{"formula": "Ga3PtSc4", "sg": "No. 25", "xc": "DFT (r2SCAN)", "⟨ε_2^inter⟩ (λ = 800–2500 nm)": 38.5, "volume-normalized absorption cross-section of a small spherical particle in water, averaged over λ = 700–1350 nm [μm² per μm³]": 5.3, "volume-normalized absorption cross-section of a small spherical particle in water, averaged over λ = 400–700 nm [μm² per μm³]": 20.3}
{"formula": "ScPrGe", "sg": "No. 139", "xc": "DFT (r2SCAN)", "⟨ε_2^inter⟩ (λ = 800–2500 nm)": 16.4, "volume-normalized absorption cross-section of a small spherical particle in water, averaged over λ = 700–1350 nm [μm² per μm³]": 4.4, "volume-normalized absorption cross-section of a small spherical particle in water, averaged over λ = 400–700 nm [μm² per μm³]": 15.9}
{"formula": "Zn3Cu7Li2", "sg": "No. 69", "xc": "DFT (r2SCAN)", "⟨ε_2^inter⟩ (λ = 800–2500 nm)": 25.3, "volume-normalized absorption cross-section of a small spherical particle in water, averaged over λ = 700–1350 nm [μm² per μm³]": 0.9, "volume-normalized absorption cross-section of a small spherical particle in water, averaged over λ = 400–700 nm [μm² per μm³]": 31.6}
{"formula": "MgPd6Tl", "sg": "I4mm", "xc": "DFT (r2SCAN)", "⟨ε_2^inter⟩ (λ = 800–2500 nm)": 51.7, "volume-normalized absorption cross-section of a small spherical particle in water, averaged over λ = 700–1350 nm [μm² per μm³]": 4.1, "volume-normalized absorption cross-section of a small spherical particle in water, averaged over λ = 400–700 nm [μm² per μm³]": 18.2}
{"formula": "Fe9Lu2Tm", "sg": "No. 166", "xc": "DFT (r2SCAN)", "⟨ε_2^inter⟩ (λ = 800–2500 nm)": 40.2, "volume-normalized absorption cross-section of a small spherical particle in water, averaged over λ = 700–1350 nm [μm² per μm³]": 4.8, "volume-normalized absorption cross-section of a small spherical particle in water, averaged over λ = 400–700 nm [μm² per μm³]": 15.3}
{"formula": "Pd7Se2", "sg": "No. 14", "xc": "DFT (r2SCAN)", "⟨ε_2^inter⟩ (λ = 800–2500 nm)": 40.2, "volume-normalized absorption cross-section of a small spherical particle in water, averaged over λ = 700–1350 nm [μm² per μm³]": 5.6, "volume-normalized absorption cross-section of a small spherical particle in water, averaged over λ = 400–700 nm [μm² per μm³]": 16.9}
{"formula": "Ti3N", "sg": "No. 167", "xc": "DFT (r2SCAN)", "⟨ε_2^inter⟩ (λ = 800–2500 nm)": 31.4, "volume-normalized absorption cross-section of a small spherical particle in water, averaged over λ = 700–1350 nm [μm² per μm³]": 4.5, "volume-normalized absorption cross-section of a small spherical particle in water, averaged over λ = 400–700 nm [μm² per μm³]": 14.9}
{"formula": "ErNi3Al9", "sg": "R32", "xc": "DFT (r2SCAN)", "⟨ε_2^inter⟩ (λ = 800–2500 nm)": 18.4, "volume-normalized absorption cross-section of a small spherical particle in water, averaged over λ = 700–1350 nm [μm² per μm³]": 4.1, "volume-normalized absorption cross-section of a small spherical particle in water, averaged over λ = 400–700 nm [μm² per μm³]": 8.8}
{"formula": "Ni19Ge12", "sg": "No. 5", "xc": "DFT (r2SCAN)", "⟨ε_2^inter⟩ (λ = 800–2500 nm)": 38.8, "volume-normalized absorption cross-section of a small spherical particle in water, averaged over λ = 700–1350 nm [μm² per μm³]": 5.3, "volume-normalized absorption cross-section of a small spherical particle in water, averaged over λ = 400–700 nm [μm² per μm³]": 21.2}
{"formula": "ordered Sc4.5Al1.5N", "sg": "No. 164", "xc": "DFT (r2SCAN)", "⟨ε_2^inter⟩ (λ = 800–2500 nm)": 17.6, "volume-normalized absorption cross-section of a small spherical particle in water, averaged over λ = 700–1350 nm [μm² per μm³]": 4.4, "volume-normalized absorption cross-section of a small spherical particle in water, averaged over λ = 400–700 nm [μm² per μm³]": 18.3}
{"formula": "eta-Ni3Ti", "sg": "No. 194", "xc": "DFT (r2SCAN)", "⟨ε_2^inter⟩ (λ = 800–2500 nm)": 35.8, "volume-normalized absorption cross-section of a small spherical particle in water, averaged over λ = 700–1350 nm [μm² per μm³]": 2.0, "volume-normalized absorption cross-section of a small spherical particle in water, averaged over λ = 400–700 nm [μm² per μm³]": 7.0}
{"formula": "Pd2PrO4", "sg": "No. 88", "xc": "DFT (r2SCAN)", "⟨ε_2^inter⟩ (λ = 800–2500 nm)": 4.14, "volume-normalized absorption cross-section of a small spherical particle in water, averaged over λ = 700–1350 nm [μm² per μm³]": 13.9, "volume-normalized absorption cross-section of a small spherical particle in water, averaged over λ = 400–700 nm [μm² per μm³]": 4.9}
{"formula": "AlPdSm", "sg": "No. 62", "xc": "DFT (r2SCAN)", "⟨ε_2^inter⟩ (λ = 800–2500 nm)": 39.0, "volume-normalized absorption cross-section of a small spherical particle in water, averaged over λ = 700–1350 nm [μm² per μm³]": 4.5, "volume-normalized absorption cross-section of a small spherical particle in water, averaged over λ = 400–700 nm [μm² per μm³]": 19.7}
{"formula": "CuCo6Y12", "sg": "No. 204", "xc": "DFT (r2SCAN)", "⟨ε_2^inter⟩ (λ = 800–2500 nm)": 33.5, "volume-normalized absorption cross-section of a small spherical particle in water, averaged over λ = 700–1350 nm [μm² per μm³]": 5.0, "volume-normalized absorption cross-section of a small spherical particle in water, averaged over λ = 400–700 nm [μm² per μm³]": 15.1}
{"formula": "FeTaGe", "sg": "No. 62", "xc": "DFT (r2SCAN)", "⟨ε_2^inter⟩ (λ = 800–2500 nm)": 40.3, "volume-normalized absorption cross-section of a small spherical particle in water, averaged over λ = 700–1350 nm [μm² per μm³]": 4.9, "volume-normalized absorption cross-section of a small spherical particle in water, averaged over λ = 400–700 nm [μm² per μm³]": 13.4}
{"formula": "CuNi2Ca2", "sg": "No. 71", "xc": "DFT (r2SCAN)", "⟨ε_2^inter⟩ (λ = 800–2500 nm)": 29.6, "volume-normalized absorption cross-section of a small spherical particle in water, averaged over λ = 700–1350 nm [μm² per μm³]": 6.5, "volume-normalized absorption cross-section of a small spherical particle in water, averaged over λ = 400–700 nm [μm² per μm³]": 18.1}